Computed values

* ErNiIr [Imma, No. 74]: r²SCAN cell volume per atom 16.0 Å3/atom
* ordered Sn0.5Ge0.5Te [Pm, No. 6]: r²SCAN cell volume per atom 31.1 Å3/atom
* Zr2Tc [Cmcm, No. 63]: r²SCAN cell volume per atom 19.6 Å3/atom
* Ag24CoP24S23 [P1]: r²SCAN cell volume per atom 20.7 Å3/atom